Compound, Symmetry, Case, Functional, Remark, Result
SnSi4Ge3C2, Imm2, -, revPBE, doubtful: it includes the strain energy of another functional's geometry, ΔH_mix relative to SnSi4Ge5 (Imm2) and SnSi4C5 (Imm2) 277.0 meV/atom
Al3In2ScN6, P31m, "neutral vacancy on the indium sublattice, pure-element reservoirs, 36-atom supercell", PET-OMat-S (machine-learned potential), -, defect formation enthalpy ΔHf 5.85 eV
CuPt-ordered Ga2AsSb, R3m, -, PBE+D3(BJ), doubtful, density of states N(E) averaged over approximately EF ± 0.2 eV 0.020 states/eV per atom
Sb6STe8, C2/m, -, PBE+D3(BJ), -, lattice constant a 21.94 Å; b 4.224 Å; lattice parameter c 10.18 Å; mass per unit volume 6.463 g cm⁻³; avg. NN distance rNN 2.986 Å; conventional unit-cell parameter β 103.8 deg